We ran PBEsol ΔSCF on r2SCAN+rVV10 geometries on a surface Ti atom (bonded to H and 7 Si, and to C and Al of the adsorbate; 0.1 Å above the adsorbate-free surface's top heavy atom) beside reacted AlMe2Cl (inserted into a surface bond) on bare C54-TiSi2(001) (coverage 0.64 per nm²) (remark: its lab check passed, but had no case like this; the thin slab distorts; the surface is metastable, as it has a lower form; other products may be lower) and found that its ΔBE(Ti 2p3/2) vs. the substrate peak is 0.54 eV.

We ran r2SCAN ΔSCF on r2SCAN+rVV10 geometries on a surface Ti atom (bonded to 5 N, and to F of the adsorbate; 0.1 Å below the adsorbate-free surface's top heavy atom) beside reacted hexafluorobutadiene (split into C4F5 (on Ti) and F (on Ti)) on clean (100)-oriented TiN surface (adsorption density 0.86 nm⁻²) (remark: its lab check passed, but had no case like this; other products may be lower) and found that its ΔBE(Ti 2p3/2) vs. the substrate peak is 0.21 eV, its initial-state component of the Ti 2p3/2 binding energy shift with respect to the substrate line is 0.32 eV and its core-hole screening contribution to the Ti 2p3/2 BE shift relative to the substrate signal is -0.11 eV.